Calculated properties

Task: estimate the vdW-DF-C09 result for the intermetallic IrIn₃(110) surface (Pnma) (13.9-Å-thick slab).
Answer: electron work function 4.18 eV

Q: What does DFT-PBEsol give for a (112̄0) slab of K₄HgP₂ (potassium mercury phosphide) (R3̄m) (8.4-Å-thick slab)?
A: The theoretical minimum direct band gap is 0.411 eV.

Q: What does DFT-PBEsol give for the (100) surface of MgAg2Cu (I4/mmm) (10.0 Å film)?
A: The theoretical electronic band gap is 0.00 eV.

Task: estimate the vdW-DF-cx result for intermetallic Ti₆Rh₇Al₁₆ (Fm3̄m) (remark: doubtful: it includes the strain energy of another functional's geometry).
Answer: formation energy per atom -0.72 eV per atom